Crystal; Space group; Case; Method; Remark; Atomic volume [A^3/atom]
Al7Ba2GaIr2; P2/m; -; r2SCAN meta-GGA; -; 21.6
Co4RhNiAl6; Imm2; +1% uniaxial strain along [001]; r2SCAN meta-GGA; doubtful; 11.9